r²SCAN+U+rVV10 predicts that Mn₂CaBr₆ (Pnnm) has a largest altermagnetic splitting between spin-up and spin-down bands of 0.19 eV, an average altermagnetic spin splitting of 0.036 eV and an energy gain of the most stable altermagnetic configuration over the lowest non-altermagnetic one of 1.2 meV per magnetic atom.
r²SCAN gives Ni₂Ba₂O₅ (C2) a largest altermagnetic splitting between spin-up and spin-down bands of 0.13 eV, an average altermagnetic spin splitting of 0.020 eV and an energy gain of the most stable altermagnetic configuration over the lowest non-altermagnetic one of 3.1 meV per magnetic atom.
r²SCAN+U gives Rh2O3(II)-type Fe2O3 (Pbcn) a largest altermagnetic splitting between spin-up and spin-down bands of 0.27 eV, an average altermagnetic spin splitting of 0.043 eV and an energy gain of the most stable altermagnetic configuration over the lowest non-altermagnetic one of 43.0 meV per magnetic atom.
r²SCAN+U gives MoGaF₄ (I4₁md) a largest altermagnetic splitting between spin-up and spin-down bands of 0.23 eV, an average altermagnetic spin splitting of 0.071 eV and an energy gain of the most stable altermagnetic configuration over the lowest non-altermagnetic one of 11.4 meV per magnetic atom.
r²SCAN+U gives CrBiO₃ (Pnma) a largest altermagnetic splitting between spin-up and spin-down bands of 0.23 eV, an average altermagnetic spin splitting of 0.038 eV and an energy gain of the most stable altermagnetic configuration over the lowest non-altermagnetic one of 3.4 meV per magnetic atom.
r²SCAN+rVV10 predicts that Co₂MgCs₂Se₄ (P4₂/nnm) has a largest altermagnetic splitting between spin-up and spin-down bands of 0.44 eV, an average altermagnetic spin splitting of 0.078 eV and an energy gain of the most stable altermagnetic configuration over the lowest non-altermagnetic one of 0.0 meV per magnetic atom.
r²SCAN gives Fe₄Ba₄O₉F₂ (C2) a largest altermagnetic splitting between spin-up and spin-down bands of 0.30 eV, an average altermagnetic spin splitting of 0.065 eV and an energy gain of the most stable altermagnetic configuration over the lowest non-altermagnetic one of 65.5 meV per magnetic atom.
r²SCAN+U predicts that BiNiO3 (R3c) has a largest altermagnetic splitting between spin-up and spin-down bands of 0.12 eV, an average altermagnetic spin splitting of 0.031 eV and an energy gain of the most stable altermagnetic configuration over the lowest non-altermagnetic one of 17.0 meV per magnetic atom.
r²SCAN+U+rVV10 gives Cs2Cr2Cl5F (Cc) a largest altermagnetic splitting between spin-up and spin-down bands of 0.20 eV, an average altermagnetic spin splitting of 0.045 eV and an energy gain of the most stable altermagnetic configuration over the lowest non-altermagnetic one of 7.5 meV per magnetic atom.
r²SCAN+rVV10 gives TaRuRb₂O₆ (Imma) a largest altermagnetic splitting between spin-up and spin-down bands of 0.31 eV, an average altermagnetic spin splitting of 0.052 eV and an energy gain of the most stable altermagnetic configuration over the lowest non-altermagnetic one of 1.7 meV per magnetic atom.
r²SCAN+U gives Co₂AsO₄F (I4₁/amd) a largest altermagnetic splitting between spin-up and spin-down bands of 0.41 eV, an average altermagnetic spin splitting of 0.051 eV and an energy gain of the most stable altermagnetic configuration over the lowest non-altermagnetic one of 0.7 meV per magnetic atom.
r²SCAN+U gives Mn₃HF₅ (Pmn2₁) a largest altermagnetic splitting between spin-up and spin-down bands of 0.32 eV, an average altermagnetic spin splitting of 0.058 eV and an energy gain of the most stable altermagnetic configuration over the lowest non-altermagnetic one of 0.0 meV per magnetic atom.
r²SCAN+U gives Cr₂GeO₅ (C2/c) a largest altermagnetic splitting between spin-up and spin-down bands of 0.26 eV, an average altermagnetic spin splitting of 0.056 eV and an energy gain of the most stable altermagnetic configuration over the lowest non-altermagnetic one of 1.9 meV per magnetic atom.
r²SCAN gives FeMn₂S₃ (P6₃22) a largest altermagnetic splitting between spin-up and spin-down bands of 0.85 eV, an average altermagnetic spin splitting of 0.151 eV and an energy gain of the most stable altermagnetic configuration over the lowest non-altermagnetic one of 39.9 meV per magnetic atom.
r²SCAN gives CoAgLiF₆ (Pc) a largest altermagnetic splitting between spin-up and spin-down bands of 0.34 eV, an average altermagnetic spin splitting of 0.055 eV and an energy gain of the most stable altermagnetic configuration over the lowest non-altermagnetic one of 6.6 meV per magnetic atom.
r²SCAN+rVV10 predicts that Fe₂BaO₄ (P6₃22) has a largest altermagnetic splitting between spin-up and spin-down bands of 0.04 eV and an energy gain of the most stable altermagnetic configuration over the lowest non-altermagnetic one of 102.1 meV per magnetic atom.
r²SCAN+rVV10 gives hexagonal MnCsF₃ a largest altermagnetic splitting between spin-up and spin-down bands of 0.00 eV, an average altermagnetic spin splitting of 0.000 eV and an energy gain of the most stable altermagnetic configuration over the lowest non-altermagnetic one of 3.1 meV per magnetic atom.
r²SCAN+U predicts that Fe₂NH₂F₅ (C2) has a largest altermagnetic splitting between spin-up and spin-down bands of 0.26 eV, an average altermagnetic spin splitting of 0.077 eV and an energy gain of the most stable altermagnetic configuration over the lowest non-altermagnetic one of 49.3 meV per magnetic atom.
r²SCAN+U predicts that MgFeOF3 (Cc) has a largest altermagnetic splitting between spin-up and spin-down bands of 0.32 eV, an average altermagnetic spin splitting of 0.078 eV and an energy gain of the most stable altermagnetic configuration over the lowest non-altermagnetic one of 3.8 meV per magnetic atom.
r²SCAN+U gives Mn2MoO5 (I41/amd) a largest altermagnetic splitting between spin-up and spin-down bands of 0.16 eV, an average altermagnetic spin splitting of 0.041 eV and an energy gain of the most stable altermagnetic configuration over the lowest non-altermagnetic one of 1.9 meV per magnetic atom.
r²SCAN+U predicts that CoBrCl (I212121) has a largest altermagnetic splitting between spin-up and spin-down bands of 0.34 eV, an average altermagnetic spin splitting of 0.061 eV and an energy gain of the most stable altermagnetic configuration over the lowest non-altermagnetic one of 5.4 meV per magnetic atom.
r²SCAN+U gives Cr₂ScRb₄F₁₂ (I4₁md) a largest altermagnetic splitting between spin-up and spin-down bands of 0.23 eV, an average altermagnetic spin splitting of 0.088 eV and an energy gain of the most stable altermagnetic configuration over the lowest non-altermagnetic one of 5.7 meV per magnetic atom.
r²SCAN+U gives FeRbF₄ (C2/c) a largest altermagnetic splitting between spin-up and spin-down bands of 0.03 eV, an average altermagnetic spin splitting of 0.008 eV and an energy gain of the most stable altermagnetic configuration over the lowest non-altermagnetic one of 0.8 meV per magnetic atom.
r²SCAN predicts that Co₂Ge₃Se₄S₄ (I4̄) has a largest altermagnetic splitting between spin-up and spin-down bands of 0.47 eV, an average altermagnetic spin splitting of 0.121 eV and an energy gain of the most stable altermagnetic configuration over the lowest non-altermagnetic one of 0.3 meV per magnetic atom.